First-principles data

formula  case  method  remark  stable charge state q for EF anywhere in the GaN band gap [e]
two-Si-coordinated N dangling bond with extra H near the interface of Si₃N₄ and the polar faces of GaN  1.8 Å into the amorphous Si3N4 from interface 2, the N face, (000-1), of GaN against Si3N4  r²SCAN  one site in one model; shallow levels aren't counted; a lower structure may be missing; a form with H as a separate proton is probably lower  0.00
Ga dangling bond (backed by three N) with added SH near the interface of HfO2 on GaN(0001)  0.7 Å into the GaN from interface 1, the Ga face, (0001), of GaN against HfO2  r²SCAN  one site in one model; shallow levels aren't counted; a lower structure may be missing; the passivant also bonds to other atoms; its depth differs with its charge  0.00
Al₂O₃/GaN(0001) with Ge_Ga near the interface  3.5 Å into the GaN from interface 1, the Ga face, (0001), of GaN against Al2O3  r²SCAN  one site in one model; shallow levels aren't counted  1
a Ga dangling bond (backed by three N) with added H near the interface of Al2SiO5 on GaN(0001)  0.8 Å into the GaN from interface 1, the Ga face, (0001), of GaN against Al2SiO5  r²SCAN  one site in one model; shallow levels aren't counted; a lower structure may be missing; a form with H as a separate proton is probably lower  0.00
Se_N at an interfacial N dangling bond with three Ga back-bonds in SiO₂ on the polar faces of GaN  1.0 Å into the GaN from interface 2, the N face, (000-1), of GaN against SiO2  r²SCAN  one site in one model; shallow levels aren't counted  0.00